Crystal; Symmetry; System; Functional; Remark; Result
a (100) superlattice of anatase TiO2 and SnO2; -; 2 and 2 cation planes in turn, stress-free; r2SCAN+rVV10; not checked against measurements; energy relative to 0.5 anatase TiO2 + 0.5 rutile SnO2 224.3 meV per formula unit
amorphous Ga-Zn oxide (Ga:Zn = 2:1); -; "O atom (bonded to 2 Ga and 1 Zn; 3.11 Å from the defect) at interstitial H (charge -1; as a hydroxyl; nearest metals Ga at 2.5 Å, Ga at 2.7 Å, Ga at 3.1 Å, Ga at 3.3 Å and Ga at 3.3 Å)"; HSE06 on r2SCAN geometries; "such values missed their lab check; a learned potential made the glass; metals trap two of the electrons; includes a lasting rearrangement of the glass"; ¹⁷O QCC (C_Q) 4.42 MHz
Pd_5 on Si(111):CH₃, one CH₃ per outermost Si atom; -; most stable cluster geometry obtained, surface reaction not included; r2SCAN+rVV10; "this method missed its lab check; an atom lies within the surface; the lowest form lies wholly beneath the top layer; rests on an intact structure that is metastable against reacting with the surface; this method wrongly makes the bulk metal magnetic; the flat form isn't level"; energy per atom relative to the bulk metal 0.69 eV
clean β-Si₃N₄(101̄0) surface; -; "W atom (in F4W; bonded to 4 F, and to 2 N of the surface) of reacted WF6 (split into F4W (on N) and 2 × F (on Si)), coverage = 0.76/nm2"; PBEsol ΔSCF on r2SCAN+rVV10 geometries; "its lab check passed, but had no case like this; its calibration, in a metal, may not carry over; other products may be lower; less sure, as electrons probably drifted into a level that the hole pulls down; less sure for a transition metal in a compound"; W 4f7/2 BE (vs. E_vac of the adsorbate-free surface, one-point calibration to experiment) 41.44 eV
CH₃ adsorbed at 0.7 iPr-DAD nm⁻² precoverage on the Si-terminated CoSi₂(111) surface; -; 1.49 nm² cell, iPr-dad: 1,4-diisopropyl-1,4-diazabutadiene; optB88-vdW//rev-vdW-DF2; the same calculation in rev-vdW-DF2 missed its lab check on clean surfaces; adsorption energy E_ads (negative = bound) -2.34 eV
monoclinic HfO₂; P2₁/c; Mg-F pair (Mg(Hf)–F(O)), charge 0, spin 1/2, on the O site with 3 Hf at a mean 2.08 Å, about C1 symmetry, nucleus: F with 1 Mg at 2.07 Å and 2 Hf at 2.14 to 2.23 Å, part of the defect, 2.72 Å from the atom with the most spin; PBEsol on HSE06 geometries; "this charge is never the stable one; in a test radical the isotropic part was over 25% off the all-electron value"; "isotropic ¹⁹F hyperfine coupling constant 1.75 MHz; axial component b of the fluorine-19 hyperfine interaction (A∥ = a_iso + 2b) 6.88 MHz"
Ru(0001), with a quarter layer of O in hcp hollows (2×2); -; "band of the C-H stretch of CH3 bonded to N (the 4th highest in wavenumber of 4 such; one mode per cell) at the reacting site after the step Hf(NMe2)4 → Hf(NMe2)3* + NMe2*, in-plane cell area of 1.0 nm²"; PBEsol; "not checked against measurements; the product may have lower forms"; IR intensity per cell from the dynamic dipole normal to the surface 1.2 km/mol
H₂SO₄-induced splitting of Ga(OH)₂(H₂O)-AsH₂ (GaAs model cluster) at its Ga–As bond under aqueous conditions; -; pathway with the new ligand coordinating to the metal first, 3 additional explicit waters, preformed etchant complex at 1 mol/L; ωB97M-V/SMD//B3LYP-D4; "this method missed its lab check; includes the metal's uptake of water; the metal may hold too few waters"; Gibbs energy of I1 relative to the free reactants, with the bond whole and no new non-water group on the metal, at 25 °C -18.5 kJ mol⁻¹
SiHF* → SiH* + F* on Si-terminated HfSi(210) (b < c < a); -; -; harmonic transition-state theory on r2SCAN+rVV10//rev-vdW-DF2; the same calculation in rev-vdW-DF2 missed its lab check on barriers; "log10 of the rate constant of the forward reaction in s⁻¹ at 200 °C 11.1; log10 of the rate constant of the forward reaction in s⁻¹ at 300 °C 11.5; log10 of the rate constant of the forward reaction in s⁻¹ at 400 °C 11.7; log10(k_rev/s⁻¹) at 300 °C, per site at unit coverages 9.8"
aqueous cleavage of the B-O bond of BF2-OSi(OH)3 (a cluster model of borosilicate glass) by HO2⁻ (keeping its O-O bond); -; explicit solvation by 3 further H2O, 1 mol dm⁻³ etchant, by an associative mechanism; ωB97M-V/SMD//B3LYP-D4; this method missed its lab check; "reactant complex (RC) electronic energy relative to infinitely separated reactants -89.6 kJ mol⁻¹; electronic energy ΔE of the first intermediate (an adduct) with the separated reactants as zero -190.6 kJ mol⁻¹; Eel(TS2, H transfer) − Eel(separated reactants) -111.6 kJ mol⁻¹; electronic energy ΔE of intermediate 2 (adduct) referenced to the free reactants -121.8 kJ mol⁻¹; electronic energy of the post-reactive complex measured from the reactants at infinite separation -180.3 kJ mol⁻¹"
α-CaF₂; -; H-La pair (Hᵢ–La(Ca)), charge-state-specific ground-state geometry; DD-r2SCAN; not checked against measurements; "relaxation volume in charge state 0 13.2 Å^3; (dE_f/dε_∥)_min over orientations, (001) biaxial strain, tension positive, q = 0 -131 meV/%; (dE_f/dε_∥)_max over orientations, (001) biaxial strain, tension positive, q = 0 -102 meV/%; strain derivative of the defect formation energy for uniaxial stress along [110] (tensile strain positive), charge state 0, minimum over defect orientations -36 meV/%; strain derivative of the defect formation energy for uniaxial stress along [110] (tensile strain positive), charge state 0, maximum over defect orientations -28 meV/%"
Si-Si bond cleavage in the anion Si(OH)₃-SiH₂BH₃⁻ by HF₂⁻ in aqueous solution (B-doped Si cluster model); -; explicit solvation by 3 further H2O, 1 mol dm⁻³ etchant, by an associative mechanism; ωB97M-V/SMD//B3LYP-D4; "this method missed its lab check; continuum solvation is poor at so high a charge"; "reactant complex (RC) electronic energy relative to infinitely separated reactants -56.3 kJ mol⁻¹; ΔE_elec of TS1 (Si-F formation) vs. separated reactants -8.9 kJ mol⁻¹; ΔEel(separated reactants → intermediate adduct) -24.2 kJ mol⁻¹; second-TS electronic energy referenced to the separated reactants, Si-Si breaks and H transfer 52.2 kJ mol⁻¹; electronic energy of the post-reactive complex measured from the reactants at infinite separation -178.9 kJ mol⁻¹"
H/Ge(110) at a coverage of one H on every top-layer Ge atom; -; "etch step (*Ge)GeF3 → *GeF + GeF2(g) (GeF2 leaving; once the site has reacted with 2 HF), simulation cell of 1.36 nm²"; transition-state theory on RPBE//r2SCAN+rVV10; r2SCAN+rVV10 missed its lab check on barriers; "log10 of the barrier-crossing rate constant in s⁻¹ at 25 °C 6.6; log10 of the barrier-crossing rate constant in s⁻¹ at 250 °C 9.5; log10 of the barrier-crossing rate constant in s⁻¹ at 600 °C 11.1"
bare TiC(100); -; ordered monolayer of the amine C4H11N (R-NH2 → RNH2*, R = butyl), 3.57 molecules per nm², 1 per cell; rev-vdW-DF2; "this kind of calculation missed its lab check; such changes were mostly too negative"; change in work function after coating (Δφ) -1.97 eV
clean (101̄0) surface of GaN; -; "F atom (in F5W; bonded to W; F-W 1.83 Å; one of 3 alike) of the adsorbed product of the step WF6 → WF5* + F*, coverage = 1.01/nm2"; r2SCAN+rVV10; the product may have lower forms; z coordinate relative to the highest non-hydrogen atom of the slab without adsorbate 2.5 Å
HCN* dissociation to CH* and N* on the Al/Co-terminated CoAl(110) surface at a preadsorbed Al coverage of 14.3 nm⁻²; -; in-plane cell area 0.91 nm²; harmonic transition-state theory on optB88-vdW//rev-vdW-DF2; the same calculation in rev-vdW-DF2 missed its lab check on clean surfaces' barriers; "log10 of the rate constant of the forward reaction in s⁻¹ at 200 °C 4.5; log10 of the rate constant of the forward reaction in s⁻¹ at 300 °C 6.1; log10 of the rate constant of the forward reaction in s⁻¹ at 400 °C 7.2; reactive sticking coefficient at 300 °C (log10) 0.0"